DFT results

harmonic phonons in HSE06 (as a correction to r2SCAN's) predicts that SrCd3O4 (R-3c) (element: Sr) has a HSE06-calculated single-axis √⟨u²⟩ of Sr at T = 0 K of 0.0359 angstrom and a HSE06-calculated single-axis √⟨u²⟩ of Sr at T = 298 K of 0.069 angstrom.